DFT results

Within DFT (PBEsol), In3TlSb2Bi2 [Cm] is found to have a mean distance from the Tl site to its 4 nearest neighbours of 2.899 Å.